First-principles data

We ran DFT-r2SCAN on a Zn atom (bonded to 4 O; 2.97 Å from the defect) at interstitial H (charge +1; as a hydroxyl; nearest metals Zn at 2.4 Å, Zn at 2.5 Å, In at 2.7 Å, In at 2.7 Å and Zn at 3.0 Å) in amorphous ternary oxide containing indium and zinc in a mole ratio of 1 to 2 (remark: such values missed their lab check; a learned potential made the glass; the sign means little, as η is near 1) and found that its ⁶⁷Zn quadrupole coupling constant (C_Q) is -21.9 MHz and its asymmetry parameter of the nuclear quadrupole interaction is 0.95.